Computed values

Compound	Space group	Case	Method	Remark	Result
InGaZnO4 quenched into the amorphous state at 3 K ps⁻¹	-	O atom (bonded to 2 In and 1 Ga at 1.82 to 2.16 Å) (the higher in coupling of 2 such), defect-free, quenched sample 2	r2SCAN with semicore states	such values missed their lab check; a learned potential made the glass	¹⁷O quadrupole coupling constant (C_Q) 5.30 MHz
indium phosphide	F-43m	(110) APB, after sliding sideways from the ideal structure, under 3% tensile strain along the plane's normal, counting the work against that constant stress, repeated every 30 Å	TASK on r2SCAN geometries	not checked against measurements	calculated BGN 0.474 eV; valence band maximum relative to that of the perfect crystal 0.407 eV; E_CBM − E_CBM(perfect crystal) -0.067 eV
Mg-doped wurtzite BeO with Mg on 8.33% of cation sites	-	stress-free, one quasi-random Be44Mg4O48 cell, single domain	DFT-PBEsol	not checked against measurements	d33 2.6 pm/V; d31 -1.2 pm/V; d15 -1.0 pm/V; effective piezoelectric coefficient d33,f of a clamped film along c 1.96 pm/V
charge-compensated Pb-doped tetragonal ZrO2 (P42/nmc) with Pb on 6.25% of cation sites and vacancies on 3.12% of O sites	-	stress-free, one quasi-random Zr30Pb2O62 cell	DFT-HSE06	not checked against measurements; the tetragonal cell is distorted, and is tetragonal only on average	mean optical dielectric constant 4.80